Calculated properties

In₃Ga₄P₇ (R3m, No. 160), neutral Ga on the P site (site 7 of 7), 42-atom host supercell, chemical potentials taken from the elemental phases | HSE06 (remark: doubtful: it includes the strain energy of another functional's geometry) | formation enthalpy: 2.92 eV
TaMoN (P4/nmm, No. 129), Sb on the Mo site, x_Sb = 25% | vdW-DF3-opt2 | electronic DOS in a window of about ±0.4 eV centered on the Fermi energy: 0.411 states/eV per atom